Simulation summary

Within DFT (PBE), MgAg₂ (P6₃/mmc) (remark: doubtful: it includes the strain energy of another functional's geometry) is found to have a ΔE (vs. Fd3̄m phase) of -0.34 meV atom⁻¹.
Within DFT (PBEsol), InAgO (Cmme) (under 6 GPa pressure) is found to have an a-axis lattice constant of 6.974 Å, a b of 8.653 Å, a unit-cell parameter c of 3.236 Å, a theoretical density of 8.119 g/cm3, an average distance from each atom to its closest neighbor of 2.139 Å and a mean bond length between the Ag site and its 2 nearest neighbours of 2.106 Å.
wurtzite CuCl (P63mc) (+2% biaxial strain in the (0001) plane) was studied in GFN1-xTB (tight binding), where its ΔE vs. the undeformed cell equals 3.829 meV atom⁻¹ and its half-trace of the in-plane stress tensor (compression negative) equals 1.467 GPa.
Within SevenNet-l3i5 (machine-learned potential), Mg3In2O5F2 (I4/mmm) is found to have a cell volume per atom of 13.5 Å³/atom.
Within rVV10, CdSn₅Se₆ (Cmm2) is found to have a DOS within ~0.4 eV of E_F of 0.176 states/eV per atom.
ZrMoN₂ (P6̄m2) (uniaxially strained by -0.5% along [11̄00]) was studied in DFT (PBE), where its cell volume per atom equals 11.0 Å³/atom.
Within DFT (LDA), CaBaHf₂O₆ (P4/mmm) (remark: doubtful: it includes the strain energy of another functional's geometry) is found to have an enthalpy of formation of -3.68 eV/atom.
Zr2CN (P4/mmm) (+2.4% biaxial strain in the (001) plane) was studied in DFT (r2SCAN), where its DOS within ~0.2 eV of E_F equals 0.246 states/eV per atom and its mean Fermi speed equals 8.312 10⁵ m/s.
Ta₂TiCN₂ (Pm) was studied in DFT (PBE), where its cell volume per atom equals 11.4 Å³/atom.
ZrMo₂SnS₈ (P2) was studied in rev-vdW-DF2, where its cell volume per atom equals 20.2 Å³/atom.
SnSi₅C₂Ge₄ (Cm) was studied in PET-MAD-S 1.6 (machine-learned potential), where its incompressibility equals 97 GPa.
Within PBE+D3(BJ), Ge₂CO₂ (I4̄m2) (-0.5% (001) biaxial strain) is found to have a static dielectric constant of 8.9.